We ran r2SCAN on HSE06 geometries on a Mo-on-In substitution complexed with an Al-on-In substitution in bixbyite In2O3 (charge +2, spin 1/2, on the In site with 6 O at a mean 2.18 Å and the In site with 6 O at a mean 2.19 Å, about C1 symmetry, nucleus: O with 1 Mo at 1.94 Å and 3 In at 2.28 to 2.38 Å, 1.94 Å from the atom with the most spin) and found that its quadrupole coupling eQVzz/h of ¹⁷O is 2.34 MHz and its net spin on the atom (in its Voronoi cell) is 0.049 electrons.

We ran r2SCAN ΔSCF on r2SCAN+rVV10 geometries on an N atom (in C6H16N2Zr; bonded to 2 C and Zr; accepting an H bond from O; one of 2 alike) of the adsorbed product of the step O-H* + O-Zr(NEtMe)3* → (O)2Zr(NEtMe)2* + HNEtMe (earlier: Zr(NEtMe)4 binds at O-H and loses NEtMe as HNEtMe) on hydroxylated hexagonal La2O3(0001), with 10.0 OH per nm² (coverage 0.83 per nm²) (remark: not checked against measurements; one of several forms of this termination; the surface is metastable, as it has a lower form; the product may have lower forms; a little less sure, as it converged slowly) and found that its core-level N 1s binding-energy shift (relative to N bonded to 2 C and Zr in gaseous Zr(NEtMe)4) is -1.88 eV and its final-state (screening) part of the N 1s shift (relative to N bonded to 2 C and Zr in gaseous Zr(NEtMe)4) is -0.69 eV.

We ran HSE06 hybrid DFT on a Ni-on-Si substitution in zincblende SiGe (#216) (an ordered alloy, charge +1, spin 1/2, about C3v symmetry, nucleus: Si with 4 Ge at 2.40 Å, 7.86 Å from the atom with the most spin, mean of 3 alike) (remark: sensitive to the k-mesh; rough, as it's sensitive to the k-mesh; the isotropic part lacks core polarization) and found that its principal ²⁹Si hyperfine value (smallest in size) is -2.18 MHz, its principal ²⁹Si hyperfine value (middle in size) is -2.22 MHz and its principal ²⁹Si hyperfine value (largest in size) is -5.19 MHz.

We ran DD-RSH-CAM on a Br-on-F substitution in rhombohedral YOF (#166) (remark: this charge state isn't settled) and found that its distance from the Br atom to its nearest neighbour, O (charge +1) is 2.53 Å, its displacement of the Br atom from the lattice site (charge +1) is 0.36 Å, its distance from the Br atom to its nearest neighbour, Y (charge 0) is 2.63 Å, its displacement of the Br atom from the lattice site (charge 0) is 0.16 Å, its distance from the Br atom to its nearest neighbour, Y (charge -2) is 2.62 Å and its displacement of the Br atom from the lattice site (charge -2) is 0.32 Å.

We ran r2SCAN meta-GGA on F on O's site in amorphous In-Ga oxide (In:Ga = 1:5) (at an O site originally bonded to Ga at 1.83 Å, Ga at 1.95 Å, Ga at 1.95 Å) (remark: a learned potential made the glass; not checked against measurements; one site in one model) and found that its Fermi level, counted upwards from the conduction band minimum, at which the ion takes two electrons and parts into a neutral O vacancy and a distant ion (charge +1) is 0.99 eV.

We ran r2SCAN meta-GGA on a S interstitial in TiAl3 (#139) (most stable position, S coordination: 2 Ti + 4 Al, S precursor: H2S, by-product: H2) (remark: not checked against measurements) and found that its solution energy (without zero-point energy) is 2.23 eV and its solution energy (with zero-point energy) is 2.16 eV.

When the aqueous cleavage of the Si-O bond of Si(OSiH3)F2-OSiH3 (a cluster model of SiO2) by HF2⁻ (2 further explicit waters, etchant at 1 mol/L, associative path) is calculated with DLPNO-CCSD(T)/CBS//B3LYP-D4 plus ωB97M-V/SMD solvation (remark: this method missed its lab check), the Gibbs energy of the reactant complex relative to the separated reactants (25 °C) is 23.8 kJ/mol, the Gibbs energy of the first transition state relative to the separated reactants (Si-F forms, 25 °C) is 26.4 kJ/mol, the Gibbs energy of the first intermediate relative to the separated reactants (adduct, 25 °C) is 6.0 kJ/mol, the Gibbs energy of the second transition state relative to the separated reactants (Si-F forms and H transfer, 25 °C) is 41.4 kJ/mol, the Gibbs energy of the second intermediate relative to the separated reactants (adduct, 25 °C) is 33.5 kJ/mol and the Gibbs energy of the third intermediate relative to the separated reactants (adduct, 25 °C) is 3.3 kJ/mol.

When an I-on-S substitution in zincblende ZnS is calculated with r2SCAN with HSE06 band edges + a hydrogenic model with r2SCAN's band mass (remark: the host's gap may be too narrow; this method missed its lab check), the transition level above valence band (+1/0) is 3.34 eV and the transition level below conduction band (+1/0) is 0.04 eV. As measured, ZnS (phase not stated) has a defect level below the conduction band of 140 meV (for I, donor).

We ran r2SCAN+rVV10 on SiMe3(NHSiMe3) adsorbed on bare monoclinic HfO2(001) (coverage 0.95 per nm², reacted: split into SiC3H10N (on Hf) and SiC3H9 (on O), 1 Si-N bond opened) (remark: not checked against measurements; the surface is metastable, as it has a lower form; other products may be lower) and found that its reactive adsorption energy from the gas (negative if exothermic) is -3.08 eV.

When (CH3)3CN-precovered Mo(110) (2.9 (CH3)3CN per nm²) with adsorbed (CH3)2NNH2 (lateral cell area: 1.75 nm²) is calculated with rev-vdW-DF2, the net Bader charge on the adsorbate is -0.02 e, the work function change on adsorption is -0.35 eV and the highest harmonic wavenumber of the adsorbate is 3313 cm-1.

When O_i near the a-HfO2/a-SiO2 interface (a-HfO2, 1.0 Å from interface 2, neighbours 2 Hf + 1 O at q = +2, 2 Hf + 1 Si at q = -2) is calculated with HSE06 hybrid DFT (remark: one site in one model; a metastable level; this method missed its lab check; includes rebonding), the mass-weighted displacement ΔQ between the charge states (+2/+1) is 4.7 amu^½ Å.

When the gas-phase protolysis Pt(CH3)3Cp + HCl → Pt(CH3)3Cl + CpH is calculated with PBE0-D3(BJ)//ωB97X-D3(BJ) (remark: the same calculation in ωB97M-V missed its lab check on transition metals' reaction enthalpies), the reaction enthalpy at 298 K is 40.7 kJ/mol.

We ran optB88-vdW//rev-vdW-DF2 on bond cleavage in adsorbed CH2C yielding CHC* + H* on the Mo/Si termination of tetragonal MoSi2(110) (remark: not checked against measurements) and found that its reaction energy (each species adsorbed separately) is 1.01 eV.

When a Mo-on-Si substitution in NbSi2 (#180) (element-rich limits at μi = μi(pure element) or where a vacancy formation energy reaches zero, other compounds neglected) is calculated with r2SCAN meta-GGA (remark: not checked against measurements), the solution energy (Nb-rich, Mo from bulk Mo) is 1.69 eV and the solution energy (Si-rich, Mo from bulk Mo) is 2.49 eV.

We ran r2SCAN+rVV10 on silicon substituted on the hafnium site at the 180° domain wall on (100) in ferroelectric Pca2_1 HfO2 (reversed tetragonal distortion with in-register polar layers, q = 0, site (0, 0, 0) of the nonpolar parent cell, 51 Å² of wall per defect) and found that its shortest bond of Si (at its best place at the wall) is 1.65 Å, its Bader charge of Si (at its best place at the wall) is 3.28 e, its shortest bond of Si (in its preferred domain) is 1.67 Å and its Bader charge of Si (in its preferred domain) is 3.30 e.

When an O atom (neighbours Ga at 1.86 Å (which has 4 O), Zn at 2.05 Å (4 O), In at 2.18 Å (6 O), In at 2.36 Å (6 O); 2.58 Å from the defect) at an O vacancy (charge 0; the missing O was bonded to 1 In, 2 Ga and 1 Zn; nearest metals In at 1.2 Å, Ga at 1.7 Å, Ga at 2.3 Å, Zn at 2.6 Å and In at 3.6 Å) in amorphous InGaZnO4 (cooled at 270 K/ps) is calculated with LAK with a full core hole on r2SCAN geometries (remark: such values missed their lab check; a learned potential made the glass), the shift of the onset of the O K-edge absorption (relative to the same atom without the defect) is -0.13 eV and the shift of the centroid of the O K-edge absorption (relative to the same atom without the defect) is -0.23 eV.